According to HSE, Ba3FeBi2O9 (space group No. 164) (+4.5% shear strain between [11-20] and [1-100]) has a density of states within about 0.4 eV of the Fermi level of 0.061 states/eV per atom, a spin polarisation near the Fermi level of -38.35 %, a largest spin moment on one atom of 4.088 μB, an energy relative to the unstrained cell of 6.997 meV/atom and a shear stress of 3.369 GPa.
According to MS-PBEl, ZrTi2N (space group No. 12) has a density of states within about 0.4 eV of the Fermi level of 0.585 states/eV per atom.
At the GGA-PBEsol level, Mn4Zn3GaSi4 (space group No. 38) shows a density of states within about 0.4 eV of the Fermi level of 0.472 states/eV per atom, a spin polarisation near the Fermi level of -9.71 %, a shear modulus (Hill average) of 65.38 GPa, a Young's modulus (Hill average) of 169.5 GPa, a largest spin moment on one atom of 1.924 μB and a Poisson's ratio (Hill average) of 0.296.
According to rSCAN, FeTi (space group No. 166) has a density of states within about 0.4 eV of the Fermi level of 0.309 states/eV per atom.
At the HSE level, LaNi4Si (space group No. 65) shows a density of states within about 0.4 eV of the Fermi level of 0.405 states/eV per atom.
According to WC, Ta2NbC3 (space group P4/nmm) has a density of states within about 0.4 eV of the Fermi level of 0.313 states/eV per atom.
According to r²SCAN, SrPdAl3 (space group No. 42) has a density of states within about 0.4 eV of the Fermi level of 0.420 states/eV per atom.
According to HSE06+D3(BJ), Nb3WS8 (space group R3m) has a density of states within about 0.4 eV of the Fermi level of 0.378 states/eV per atom.
At the PBEsol+SOC level, SrMn2P2 (space group No. 69) shows a density of states within about 0.4 eV of the Fermi level of 0.715 states/eV per atom, a largest spin moment on one atom of 1.419 μB and a largest orbital moment on one atom, in size of 0.021 μB.
According to HISS, In2AlN2Sb (space group No. 156) (remark: doubtful) has a density of states within about 0.4 eV of the Fermi level of 0.115 states/eV per atom.
According to r²SCAN, Hf2CrN (space group P-3m1) has a density of states within about 0.4 eV of the Fermi level of 0.544 states/eV per atom and a largest spin moment on one atom of 3.152 μB.
According to GGA-PBEsol, Mg2Ag3Sn (space group C2/m) (remark: doubtful: the cells may differ in a second way, such as a distortion that only some of them made, so their differences needn't come from the stated change) has a density of states within about 0.4 eV of the Fermi level of 0.278 states/eV per atom and a highest zone-centre vibration of the computed cell of 247.8 cm⁻¹.
At the GGA-PBEsol level, LaNb2Ru3 (space group No. 123) shows a density of states within about 0.4 eV of the Fermi level of 0.691 states/eV per atom and a highest zone-centre vibration of the computed cell of 256.0 cm⁻¹.
At the HSE level, V3Ta2WC6 (space group No. 99) shows a density of states within about 0.4 eV of the Fermi level of 0.340 states/eV per atom.
At the r2SCAN+rVV10 level, Pt3Ga (space group No. 166) shows a density of states within about 0.4 eV of the Fermi level of 0.567 states/eV per atom.
At the GGA-PBEsol level, LaLuAg2Cu2Zn6 (space group Imm2) (-0.8% biaxial strain in the (010) plane) shows a density of states within about 0.4 eV of the Fermi level of 0.450 states/eV per atom, an energy relative to the unstrained cell of 1.195 meV/atom and a mean in-plane stress, positive in tension of -1.440 GPa.
According to GGA-PBEsol, ZrTi2Os3 (space group No. 164) has a density of states within about 0.4 eV of the Fermi level of 0.238 states/eV per atom, a shear modulus (Hill average) of 122.8 GPa, a Young's modulus (Hill average) of 316.6 GPa, a highest zone-centre vibration of the computed cell of 281.8 cm⁻¹, an energy of mixing from TiOs and ZrOs in the Pm-3m structure of 52.95 meV/atom and a Poisson's ratio (Hill average) of 0.289.
According to HSE, Ga2Al3O8 (space group No. 12) (+2% biaxial strain in the (010) plane, other dimensions held) has a density of states within about 0.4 eV of the Fermi level of 0.309 states/eV per atom, an energy relative to the unstrained cell of 10.37 meV/atom and a mean in-plane stress, positive in tension of 8.124 GPa.
At the DFT-LDA level, KNa3N4Cl2 (space group No. 8) shows a density of states within about 0.4 eV of the Fermi level of 0.397 states/eV per atom and an energy of mixing from K2N2Cl and Na2N2Cl in the C2/m structure of 11.05 meV/atom.
According to GGA-PBEsol, Cu3MoN4 (space group No. 31) has a density of states within about 0.4 eV of the Fermi level of 0.670 states/eV per atom, a shear modulus (Hill average) of 53.25 GPa, a Young's modulus (Hill average) of 143.4 GPa, a Poisson's ratio (Hill average) of 0.347, a longitudinal speed of sound in a polycrystal of 5.900 km/s and a transverse speed of sound in a polycrystal of 2.856 km/s.
According to r2SCAN+SOC, La4Ga2Si3Ge3 (space group No. 5) has a density of states within about 0.4 eV of the Fermi level of 0.389 states/eV per atom.
At the HSE level, Fe6Al3VSi2 (space group Cmmm) shows a density of states within about 0.4 eV of the Fermi level of 0.294 states/eV per atom.
At the SCAN level, Sr2Mg3Ga (space group R-3m) shows a density of states within about 0.4 eV of the Fermi level of 0.656 states/eV per atom.
According to r²SCAN, Pd3CuAg2 (space group No. 164) has a density of states within about 0.4 eV of the Fermi level of 0.822 states/eV per atom, a highest zone-centre vibration of the computed cell of 200.8 cm⁻¹ and an energy of mixing from PdCu and PdAg in the Pm-3m structure of 42.68 meV/atom.